DFT results

## trigonal CuNiSb2(11-20) surface [P-3m1], spin-unpolarized
r2SCAN results
work function φ: 4.64 eV

## orthorhombic InRhMg3(110) surface [Cmcm]
r2SCAN results
work function φ: 3.59 eV

## triclinic Ga4Fe3Si(100) surface [P-1]
r2SCAN results
work function φ: 4.43 eV

## hexagonal Ga3CuTa2(10-10) surface [P63/mmc]
PBEsol results
work function φ: 4.57 eV